r2SCAN+rVV10 gives Pnma GeSe(001) on Cmcm La3TaO7(001) a minimum interfacial distance of 1.91 angstrom.
r2SCAN+rVV10 with HSE06 band edges gives the P2$_1$2$_1$2$_1$ BaSiO$_3$(001)/P6$_3$/mmc K$_3$As(10-11) heterointerface a valence band offset of the film with respect to the substrate of -3.83 eV and a conduction band offset of the film with respect to the substrate of 1.90 eV.
r2SCAN+rVV10 gives Fm-3m Co2FeGa(111) on P63/mmc Ru(0001) an ideal work of separation (W$_{sep}$) of 4.59 J/m2, a minimum interfacial distance of 2.32 angstrom and a work function of the film minus that of the substrate of -0.810 eV.
r2SCAN+rVV10 gives Pca2$_1$ CoAsS(010) with a Pm-3m LaZn(110) overlayer a minimum interfacial distance of 2.39 angstrom and an interface dipole of -1.96 eV.